At the r2SCAN level, trigonal Hf2PdZn6 in P-3m1, #164 shows a mean Bader basin volume (Hf) of 16.0 Å³, a mean Bader basin volume (Pd) of 18.9 Å³ and a mean Bader basin volume (Zn) of 15.1 Å³.
At the r²SCAN+rVV10 level, monoclinic ThTe2Br2 in C2/m, #12 shows a mean Bader basin volume (Th) of 21.8 Å³, a mean Bader basin volume (Te) of 40.5 Å³ and a mean Bader basin volume (Br) of 36.1 Å³.